DFT results

Task: estimate the r2SCAN result for a Nb substitutional on Ti in TiCr$_2$NiO$_6$ [R3, rhombohedral] (1 out of 4).
Answer: a-axis lattice constant 5.011 Å, unit cell dimension c 13.72 Å, average bond length at the dopant site (6 nearest neighbors) 2.018 Å and relative change in mean atomic volume 1.296 %

Task: estimate the r2SCAN result for a Sb substitutional on Sn (next to 3 S, 2 Se and 1 Te) in Sn$_4$S$_3$Se$_2$Te$_3$ [Cm, monoclinic] (1 out of 8).
Answer: substitutional energy 0.8 eV

Task: estimate the PBEsol result for SnSe3 [P21/m].
Answer: a-axis lattice constant 5.775 Å, lattice parameter b 4.089 Å, unit cell dimension c 9.302 Å, density 5.586 g/cc, avg. NN distance r$_{NN}$ 2.520 Å and β angle of the conventional unit cell 105.8 deg

Q: What does HSE06 give for the (010) alpha-Nb$_2$C surface [Pnma, orthorhombic] (4.6 Å thick film)?
A: The electron work function is 3.4 eV.